| crystal | space group | functional | enthalpy of formation [eV per atom] |
|---|---|---|---|
| K2NpSbO6 | Fm-3m | r2SCAN | -2.38 |
| Li3GaAl2O6 | C2/m | r2SCAN | -2.70 |
| GeTe3 | Pmm2 | r2SCAN+rVV10 | 0.06 |
| La3AlSn2 | Pnma | r2SCAN | -0.77 |